Calculated properties

According to ωB97X-D3(BJ), the gas-phase conversion of Si(OCH3)4 to Si(OCH3)3(SCH3) via protonolysis by CH3SH with release of CH3OH has a Si-O distance (reacting bond in the first reactant) of 1.63 Å, a Si-O Mayer bond order (reacting bond in the first reactant) of 1.21, a Hirshfeld charge on the Si in the first reactant of 0.55 e, a H-S distance (reacting bond in the second reactant) of 1.34 Å and a H-S Mayer bond order (reacting bond in the second reactant) of 0.98.
According to RPBE//rev-vdW-DF2, the reaction Ti(CH3)2Cp2(g) + 17 AlH(CH3)2(g) → Al3Ti(s) + 2 AlCp(g) + 12 Al(CH3)3(g) + 17/2 H2(g) (remark: this method missed its lab check, putting depositions too far uphill) has an electronic reaction energy of -6.05 eV, a reaction free energy with each gas at 1 bar (200 °C) of -7.15 eV, a reaction free energy with each gas at 1 bar (300 °C) of -7.43 eV and a reaction free energy with each gas at 1 bar (400 °C) of -7.70 eV.
At the rev-vdW-DF2 level, N2H4* → NH2NH* + H* on acac-precovered Ru(10-15) (1.8 acac/nm²) (1.69 nm² cell, acac: acetylacetonate) (remark: not checked against measurements) shows a reaction energy (each species adsorbed separately) of -0.15 eV.
According to GGA-PBEsol, antipolar orthorhombic (Pbca) ZrO2 with La on 6.25% of the cation sites and Ta on 6.25% of the cation sites (clamped to the polar phase's (001) plane at 0% biaxial strain, in its own lowest orientation, one quasi-random Zr28La2Ta2O64 cell) (remark: not checked against measurements) has an energy relative to the polar Pca21 film of -10.2 meV per formula unit.
According to r²SCAN, vacancy-mediated migration of yttrium in Ni2Al3 (P-3m1, #164) (substitutional on the Al site, paired with V_Al) has a Bader charge of Y (in the lowest state) of 1.69 e, a magnetic moment of Y (in the lowest state) of 0 μB, a relaxation volume (in the lowest state) of -1.0 Å³, a shortest Y-Ni distance (in the lowest state) of 2.63 Å and a shortest Y-Al distance (in the lowest state) of 3.11 Å.
At the ωB97M-V/SMD//B3LYP-D4 level, the aqueous oxidation of the Si-Si bond of SiH(OSiH3)2-SiH3 (a cluster model of silicon's native oxide) by HO2⁻ (reactants plus 3 explicit H2O, etchant conc. 1 M, multistep oxidative route) (remark: this method missed its lab check; the change with temperature is unreliable) shows a log10 of the Eyring rate per bond in s⁻¹ (80 °C, 1 mol/L of etchant) of 7.8.
According to PW6B95-D3(BJ)//ωB97X-D3(BJ), the product complex of the gas-phase protolysis TaCp(CO)4 + HBr → TaBr(CO)4 + CpH (singlet) (remark: not checked against measurements) has an enthalpy at 298 K relative to the separated reactants of 48.5 kJ/mol.
According to DLPNO-CCSD(T)/CBS//B3LYP-D4 plus ωB97M-V/SMD solvation with no outer waters, the aqueous equilibrium [Cu(H2O)4]⁺ + C7H3NO4²⁻ ⇌ [Cu(C7H3NO4)(H2O)]⁻ + 3 H2O (ligand, in any protonation state: dipicolinate) (remark: the same calculation in ωB97M-V/SMD missed its lab check; the method's mean absolute error on like measurements is 9.5 log units) has a log10 of the binding constant at 25 °C of 15.8.
According to GGA-PBEsol, the band of the bend of GeH bonded to B and two Ge (mixed with the rock of BH2 bonded to two Ge; the higher in wavenumber of 2 such; one mode per cell) at the reacting site after the step BH3(g) → BH2* + H* (at the two atoms of one dimer (bare Ge and bare Ge)) on clean Ge(001)-2×1 (2.6 nm² cell) (remark: not checked against measurements; other bonds also changed, which the equation doesn't show; the product may have lower forms) has an infrared intensity (per cell, field normal to the surface) of 0.0 km/mol.
At the rev-vdW-DF2 level, Rh(acac)3* → Rh(acac)2* + acac* on acac-modified Rh(111) (acac coverage 1.3 nm⁻²) (1.57 nm² cell, acac: acetylacetonate) (remark: this method missed its lab check on clean surfaces' barriers; any barrier to entering the layer is left out; DFT didn't follow the whole path; further bonds break past the saddle) shows an energy of the transition state relative to the gas-phase reactant of 0.07 eV.
According to DD-r2SCAN, sulfur at the oxygen position paired with zirconium at the silicon position in α-quartz SiO2 (P3221, #154) (spin-polarized, total moment 1 μB at charge state -1 and 0 μB at charge state -2) (remark: it has rearranged away from the named sites) has a mass-weighted displacement ΔQ between the charge states (-1/-2) of 10.57 amu^½ Å and a largest displacement of an atom between the charge states (-1/-2) of 0.90 Å.
At the r²SCAN level, silicon at the gallium position paired with zinc at the gallium position in wurtzite GaN (P63mc, #186) (charge 0, C1 symmetry, local vibrational mode: the 3rd highest of 8, mainly a stretch of N-Si) (remark: may lie within the host's longitudinal optical band) shows an isotope shift of the harmonic wavenumber (³⁰Si in place of ²⁸Si at the defect's Si) of -2.2 cm-1 and an isotope shift of the harmonic wavenumber (¹⁵N in place of ¹⁴N at an N 1.78 Å from the defect's Si) of -14.4 cm-1.
At the ωB97M-V/SMD//B3LYP-D4 level, the aqueous cleavage of the Si-O bond of SiF3-OAl(OH)3⁻ (a cluster model of a silicate of Al) by HF (3 further explicit waters, etchant at 1 mol/L, an alternative to the lowest path found, associative path) (remark: this method missed its lab check; the metal has fewer neighbors than in many solids, so may react far more easily than its film; the metal may hold too few waters; forms with a further bridge, which can be much lower, were left out) shows a Gibbs energy barrier at 25 °C (largest rise from the reactants or any minimum reached first) of 35.0 kJ/mol.
According to r2SCAN ΔSCF on r2SCAN+rVV10 geometries, a surface O atom (bonded to H and Si, and to Ti of the adsorbate; donating an H bond to O; level with the adsorbate-free surface's top heavy atom) beside intact adsorbed TiBr4 on dimerized Si(100) (2×1) fully covered by OH/H pairs, one per dimer, with the OH groups in line along one side of the row (coverage = 0.85/nm2) (remark: its lab check passed, but had no case like this; the surface is metastable, as it has a lower form) has a core-level O 1s binding energy (from the vacuum level of the adsorbate-free surface, calibrated to one measured line) of 537.07 eV.
According to LAK on r2SCAN geometries, an H atom (of a hydroxyl; nearest O at 0.977 and 1.92 Å; its O has Ga at 1.84 Å (which has 4 O), Ga at 1.95 Å (5 O)) at interstitial H (charge +1; as a hydroxyl; nearest metals Ga at 2.4 Å, Ga at 2.4 Å, Ga at 2.8 Å, Zn at 2.9 Å and Ga at 3.0 Å) in amorphous Ga-Zn-O with Ga:Zn = 5:1 (remark: such values missed their lab check, which had only other elements; a learned potential made the glass) has a quadrupole coupling C_Q of ²H of 0.258 MHz and a field-gradient asymmetry η of 0.09.
At the r2SCAN with a full core hole level, an O atom (neighbours Ga at 1.95 Å (which has 4 O), Zn at 1.95 Å (4 O), Zn at 1.96 Å (4 O), Zn at 2.02 Å (4 O)) in amorphous Ga-Zn oxide (Ga:Zn = 1:5) (defect-free, quenched sample 3, 1 eV broadening, energy scale calibrated to ZnO's measured peak) (remark: such values missed their lab check; a learned potential made the glass) shows an onset of the O K-edge absorption (where the cross-section reaches 0.25 Mb) of 532.58 eV, a centroid of the O K-edge absorption (over 528 to 548 eV) of 538.79 eV, a peak energy of the O K-edge absorption (1st of 3 peaks) of 534.9 eV, a peak energy of the O K-edge absorption (2nd of 3 peaks) of 537.1 eV and a peak energy of the O K-edge absorption (3rd of 3 peaks) of 543.1 eV.